Pd6In5 (P3m1, no. 156) was studied in a learned potential, on a structure that the potential relaxed and DFT didn't, where its volume of the MLFF-optimized structure without DFT optimization equals 17.50 Å^3/atom, its formation energy from a machine-learning potential on its own relaxed structure without DFT relaxation equals -0.556 eV per atom and its energy relative to competing phases from a machine-learning potential, on a geometry optimized with the potential but not with DFT equals 78 meV per atom. Within PBEsol, Reuss's bound at 300 K, ZrCuAl2 (R-3m) is found to have a Reuss-averaged bulk modulus at 300 K (PBEsol) of 122.3 GPa.